Calculated properties

We ran PBE+U on a Ni(Li) center (site 3 of 3) in Li4H8O4Br3Cl in Pm, No. 6 (12.5% Ni doping) and found that its net spin moment of the cell is 1 μB and its largest spin moment on one atom is 0.944 μB.
We ran GGA-PBE on a neutral V(Ga) center (site 2 of 5) in AlGa5As6 in P3m1, No. 156 (36-atom supercell) (remark: doubtful: the moment doesn't fit the electron count, so bands are partly filled on this k-mesh) and found that its net spin moment of the cell is 0.801 μB and its largest spin moment on one atom is 0.113 μB.
When a Sb(S) center (4-fold site) in Ag5PS4Cl2 in Amm2, No. 38 (1-in-12 replacement) is calculated with GGA-PBEsol (remark: doubtful), the net spin moment of the cell is 0.333 μB and the largest spin moment on one atom is 0.044 μB.
We ran GGA-PBEsol on a Te(Cl) center in Cs4F2ICl in P4/m, No. 83 (1-in-4 replacement) and found that its net spin moment of the cell is 1 μB.
When a neutral Ar(i) center in VOCl in Pmmn, No. 59 (+1.5% biaxial strain in the (001) plane, 24-atom supercell) is calculated with r2SCAN+D3(BJ)-ATM, the net spin moment of the cell is 16 μB and the largest spin moment on one atom is 1.557 μB.
We ran GGA-PBE on a P(S) center in 2H-ZnS (5.56% P doping) (remark: doubtful) and found that its net spin moment of the cell is 0.000 μB and its largest spin moment on one atom is 0.000 μB.
When a Cd(Na) center (site 1 of 3) in TiNa4P2O9 in Cmme, No. 67 (1-in-8 replacement) is calculated with DFT-LDA, the net spin moment of the cell is 0.906 μB and the largest spin moment on one atom is 0.408 μB.
We ran DFT-LDA on Mn substituting for Sc (site 3 of 3) in YSc3AlN5 in Cm (1 in 9) (remark: doubtful: the moment doesn't fit the electron count, so bands are partly filled on this k-mesh) and found that its net spin moment of the cell is 3.286 μB and its largest spin moment on one atom is 3.141 μB.
When a neutral V(Ge) center in Mg2GeSiO6 in R3, No. 146 (40-atom supercell) is calculated with PBE+D3(BJ), the net spin moment of the cell is 3.999 μB and the largest spin moment on one atom is 0.472 μB.
When Ru substituting for Co in CsCl-type CoSi in Pm-3m (1 in 16) is calculated with r²SCAN (remark: doubtful), the net spin moment of the cell is 14.24 μB.
When a N(O) center in GeO2 in I41/amd, No. 141 (1-in-20 replacement) is calculated with GGA-PBE, the net spin moment of the cell is 0.999 μB and the largest spin moment on one atom is 0.567 μB.
We ran GGA-PBEsol on a C(N) center (next to 1 Ge and 2 Si) in GeSi5N8 in I-4, No. 82 (1-in-16 replacement) and found that its net spin moment of the cell is 0.999 μB and its largest spin moment on one atom is 0.347 μB.